{"formula": "RhP4", "sg": "Immm", "case": "on the lattice of CoP4", "xc": "DFT-LDA", "density of states N(E) averaged over approximately E_F ± 0.2 eV [states/eV per atom]": 0.304}
{"formula": "Ni4GeSi", "sg": "P-6m2", "case": "at 9 GPa", "xc": "r2SCAN meta-GGA", "density of states N(E) averaged over approximately E_F ± 0.2 eV [states/eV per atom]": 0.549}